Computed values

orthorhombic Al6AuRu5 [Immm] / DFT-r2SCAN / mean Bader basin volume (Ru): 22.0 Å³ / mean Bader basin volume (Au): 22.0 Å³ / mean Bader basin volume (Al): 5.1 Å³
Ca2HfTiN4 [P2/m] / DFT-r2SCAN / mean Bader basin volume (Ca): 11.3 Å³ / mean Bader basin volume (Hf): 10.5 Å³ / mean Bader basin volume (Ti): 7.9 Å³ / mean Bader basin volume (N): 14.3 Å³
Sm2USe5 [Pnma] / r2SCAN+rVV10 / mean Bader basin volume (Sm): 18.4 Å³ / mean Bader basin volume (U): 19.8 Å³ / mean Bader basin volume (Se): 28.7 Å³
monoclinic Bi2Sn2Sr [P2_1/m] / r2SCAN+rVV10 / mean Bader basin volume (Sr): 20.9 Å³ / mean Bader basin volume (Sn): 29.8 Å³ / mean Bader basin volume (Bi): 38.5 Å³
cubic CsCmO3 [Pm-3m] / DFT-r2SCAN / mean Bader basin volume (Cs): 27.7 Å³ / mean Bader basin volume (Cm): 14.9 Å³ / mean Bader basin volume (O): 13.9 Å³
MgPd14Zn [P4/mmm] / DFT-r2SCAN / mean Bader basin volume (Mg): 5.2 Å³ / mean Bader basin volume (Pd): 15.8 Å³ / mean Bader basin volume (Zn): 11.1 Å³
trigonal IrZnAgF6 [P-31c] / DFT-r2SCAN / mean Bader basin volume (Ag): 20.3 Å³ / mean Bader basin volume (Zn): 8.9 Å³ / mean Bader basin volume (Ir): 14.5 Å³ / mean Bader basin volume (F): 14.0 Å³
PtAg2Au2 [P-1] / DFT-r2SCAN / mean Bader basin volume (Pt): 18.1 Å³ / mean Bader basin volume (Ag): 15.3 Å³ / mean Bader basin volume (Au): 18.0 Å³
tetragonal AuCu4Pd15 [P4/mmm] / DFT-r2SCAN / mean Bader basin volume (Pd): 15.1 Å³ / mean Bader basin volume (Cu): 11.1 Å³ / mean Bader basin volume (Au): 17.0 Å³
orthorhombic AuAgBa3 [Pnma] / DFT-r2SCAN / mean Bader basin volume (Ba): 35.8 Å³ / mean Bader basin volume (Ag): 49.7 Å³ / mean Bader basin volume (Au): 46.1 Å³
trigonal Au2Ca3Sb [P-3m1] / DFT-r2SCAN / mean Bader basin volume (Ca): 14.3 Å³ / mean Bader basin volume (Au): 33.8 Å³ / mean Bader basin volume (Sb): 43.1 Å³
trigonal In2Nb4CN [P-3m1] / DFT-r2SCAN / mean Bader basin volume (Nb): 14.6 Å³ / mean Bader basin volume (In): 22.8 Å³ / mean Bader basin volume (C): 11.4 Å³ / mean Bader basin volume (N): 10.1 Å³
C8H5Mn2NO8 [P-1] / r2SCAN+rVV10 / mean Bader basin volume (N): 11.8 Å³ / mean Bader basin volume (H): 3.7 Å³ / mean Bader basin volume (Mn): 10.3 Å³ / mean Bader basin volume (C): 7.2 Å³ / mean Bader basin volume (O): 16.1 Å³
hexagonal CsC6 [P6_3/mmc] / DFT-r2SCAN / mean Bader basin volume (Cs): 39.7 Å³ / mean Bader basin volume (C): 9.2 Å³
orthorhombic Cr2MgAg2O8 [Amm2] / DFT-r2SCAN / mean Bader basin volume (Ag): 16.7 Å³ / mean Bader basin volume (Mg): 5.6 Å³ / mean Bader basin volume (Cr): 7.4 Å³ / mean Bader basin volume (O): 15.7 Å³
monoclinic Rh4Nd4Ge3 [C2/c] / DFT-r2SCAN / mean Bader basin volume (Nd): 19.8 Å³ / mean Bader basin volume (Rh): 21.9 Å³ / mean Bader basin volume (Ge): 19.8 Å³
monoclinic Bi6Au2PdNi [P2_1/c] / r2SCAN+rVV10 / mean Bader basin volume (Ni): 14.9 Å³ / mean Bader basin volume (Pd): 19.8 Å³ / mean Bader basin volume (Au): 24.0 Å³ / mean Bader basin volume (Bi): 27.2 Å³
CsPdPaSe3 [P21/m] / r2SCAN+rVV10 / mean Bader basin volume (Cs): 37.2 Å³ / mean Bader basin volume (Pd): 19.9 Å³ / mean Bader basin volume (Pa): 19.9 Å³ / mean Bader basin volume (Se): 32.7 Å³
Y2NiSn6 [Cmmm] / DFT-r2SCAN / mean Bader basin volume (Y): 17.2 Å³ / mean Bader basin volume (Ni): 15.0 Å³ / mean Bader basin volume (Sn): 28.1 Å³
hexagonal SnCuCe [P6_3/mmc] / DFT-r2SCAN / mean Bader basin volume (Ce): 22.8 Å³ / mean Bader basin volume (Cu): 19.2 Å³ / mean Bader basin volume (Sn): 31.2 Å³
orthorhombic PdZrP [Pnma] / DFT-r2SCAN / mean Bader basin volume (Zr): 13.8 Å³ / mean Bader basin volume (Pd): 16.6 Å³ / mean Bader basin volume (P): 17.4 Å³
monoclinic CuNi4Mn [P2_1/m] / DFT-r2SCAN / mean Bader basin volume (Mn): 10.2 Å³ / mean Bader basin volume (Ni): 11.4 Å³ / mean Bader basin volume (Cu): 11.2 Å³
CsK3Na2Bi2 [P3m1] / r2SCAN+rVV10 / mean Bader basin volume (Cs): 45.6 Å³ / mean Bader basin volume (K): 27.0 Å³ / mean Bader basin volume (Na): 14.8 Å³ / mean Bader basin volume (Bi): 84.3 Å³
Hg2AsF6 [C2/m] / r2SCAN+rVV10 / mean Bader basin volume (Hg): 26.2 Å³ / mean Bader basin volume (As): 5.0 Å³ / mean Bader basin volume (F): 14.1 Å³